Crystal	Theory	Remark	Result
Ti2AlC(0001) grown on Nb2AlC(0001)	r2SCAN+rVV10	-	W_sep 5.12 J/m²; closest atomic contact across the interface 2.96 Å; ΔΦ (film relative to the substrate) -0.0269 eV
P63/mmc TaS2(0001) on P63/mmc WS2(0001)	r2SCAN+rVV10	this method failed a lab check: work of separation	W_sep 0.421 J/m²
GaAs(110) grown on SnO(001)	r2SCAN+rVV10	-	W_sep 0.439 J/m²; closest atomic contact across the interface 2.77 Å; dipole-induced potential shift at the interface 0.703 eV
TaAs2(20-1) grown on Cu(100), fit 4	r2SCAN+rVV10	-	W_sep 2.50 J/m²; closest atomic contact across the interface 2.29 Å; ΔΦ (film relative to the substrate) 0.406 eV
NdS2(010) grown on CaS(100), fit 2	r2SCAN+rVV10	-	W_sep 0.585 J/m²; closest atomic contact across the interface 2.87 Å; dipole-induced potential shift at the interface 0.214 eV
tetragonal ZrO2(001) grown on Te(10-10)	r2SCAN+rVV10	-	W_sep 0.344 J/m²; closest atomic contact across the interface 2.85 Å; dipole-induced potential shift at the interface 0.510 eV
P63/mmc WS2(0001) on Pmc21 AlGaN2(100) [wurtzite (11-20)]	r2SCAN+rVV10	-	W_sep 0.368 J/m²; closest atomic contact across the interface 3.03 Å; dipole-induced potential shift at the interface -0.229 eV
P63/mmc Na3As(10-11) on Pca21 HfO2(100)	r2SCAN+rVV10	-	W_sep 0.703 J/m²; closest atomic contact across the interface 2.32 Å; dipole-induced potential shift at the interface -1.56 eV
Si(100) grown on BaSnF6(10-10)	r2SCAN+rVV10	-	W_sep 0.376 J/m²; closest atomic contact across the interface 1.83 Å; dipole-induced potential shift at the interface 1.19 eV
CaTiO3(001) covered by Ru(0001)	r2SCAN+rVV10	this method failed a lab check: a work of adhesion's change between two substrates	W_sep 1.41 J/m²; W_ad (capped at 2γ_metal) 1.41 J/m²; wetting angle θ 124 °
Cu(100) grown on Nb3Pt(110), fit 4	r2SCAN+rVV10	-	W_sep 3.97 J/m²; closest atomic contact across the interface 2.62 Å; ΔΦ (film relative to the substrate) 0.545 eV
Im-3m Cr(111) on P63/mmc CuS(0001)	r2SCAN+rVV10	-	W_sep 3.55 J/m²; closest atomic contact across the interface 2.33 Å; ΔΦ (film relative to the substrate) 0.107 eV
Ni(100) grown on SrTiN2(001)	r2SCAN+rVV10	this method failed a lab check: work of separation	W_sep 1.36 J/m²
AlTi4N3(0001) grown on bcc W(111)	r2SCAN+rVV10	-	W_sep 4.62 J/m²; closest atomic contact across the interface 2.48 Å; ΔΦ (film relative to the substrate) 0.627 eV
rhombohedral Al2O3(11-23) grown on MgS(100)	r2SCAN+rVV10	-	W_sep 1.32 J/m²; closest atomic contact across the interface 2.02 Å; dipole-induced potential shift at the interface -0.959 eV
Fm-3m K2Pt(111) on Pnma LaGaO3(110)	r2SCAN+rVV10	-	W_sep 0.922 J/m²; closest atomic contact across the interface 2.62 Å; dipole-induced potential shift at the interface -0.553 eV
Y2BiO2(103) grown on Mo(110)	r2SCAN+rVV10	-	W_sep 2.15 J/m²; closest atomic contact across the interface 2.08 Å; ΔΦ (film relative to the substrate) -0.818 eV
Au(100) grown on PdS(100), fit 2	r2SCAN+rVV10	this method failed a lab check: work of separation	W_sep 1.46 J/m²
CaO2(001) grown on Na2Te(110)	r2SCAN+rVV10	-	W_sep 0.551 J/m²; closest atomic contact across the interface 2.00 Å; dipole-induced potential shift at the interface -0.133 eV
Cs2TeCl6(111) grown on hexagonal ZnS(10-10) [4H polytype]	r2SCAN+rVV10	-	W_sep 0.319 J/m²; closest atomic contact across the interface 2.48 Å; dipole-induced potential shift at the interface -1.67 eV
AlP(110) grown on AgCuS(010)	r2SCAN+rVV10	-	W_sep 1.13 J/m²; closest atomic contact across the interface 2.21 Å; dipole-induced potential shift at the interface -0.507 eV
Rh(110) grown on AlInN2(100) [wurtzite (11-20)]	r2SCAN+rVV10	this method failed a lab check: work of separation	W_sep 2.64 J/m²
Ba4As2O(101) grown on BaMg2As2(0001)	r2SCAN+rVV10	-	W_sep 0.773 J/m²; closest atomic contact across the interface 1.90 Å; dipole-induced potential shift at the interface -1.60 eV
Fm-3m CaTe(100) on P-4m2 AlInP2(001) [zincblende (100)]	r2SCAN+rVV10	-	W_sep 0.508 J/m²; closest atomic contact across the interface 2.88 Å; dipole-induced potential shift at the interface -0.565 eV
CaSO4(100) grown on KPrO2(0001)	r2SCAN+rVV10	-	W_sep 0.304 J/m²; closest atomic contact across the interface 2.88 Å; dipole-induced potential shift at the interface 0.167 eV
ZrSi(010) grown on TaN(10-11) [P-62m]	r2SCAN+rVV10	-	W_sep 2.97 J/m²; closest atomic contact across the interface 1.91 Å; ΔΦ (film relative to the substrate) 0.486 eV
Hf3AlN(001) grown on Cs2PtC2(10-10)	r2SCAN+rVV10	this method failed a lab check: work of separation	W_sep 0.944 J/m²
HoTe(100) grown on KCl(100)	r2SCAN+rVV10	this method failed a lab check: work of separation	W_sep 0.460 J/m²
ZnTe(100) grown on cubic GeTe(100), fit 2	r2SCAN+rVV10	-	W_sep 0.568 J/m²; closest atomic contact across the interface 2.92 Å; dipole-induced potential shift at the interface 0.276 eV
Pt(111) on La-ended La2SiO5(010) (X1 oxyorthosilicate structure)	r2SCAN+rVV10	this method failed a lab check: a work of adhesion's change between two substrates	W_sep 1.12 J/m²; W_ad (capped at 2γ_metal) 1.12 J/m²; wetting angle θ 118 °
Im-3m V(100) on Fm-3m ZrN(100)	r2SCAN+rVV10	-	W_sep 3.36 J/m²; closest atomic contact across the interface 2.06 Å; ΔΦ (film relative to the substrate) 1.91 eV
CaCl2(100) grown on Ge(100), fit 2	r2SCAN+rVV10	-	W_sep 0.321 J/m²; closest atomic contact across the interface 2.45 Å; dipole-induced potential shift at the interface 0.848 eV